Calculated properties

Calculations on Hf3ZrPt12 in P4/mmm with r2SCAN yield a calculated band gap of 0.00 eV.
With r2SCAN, we obtain for CaBiVO5 in P21/c a calculated band gap of 3.55 eV.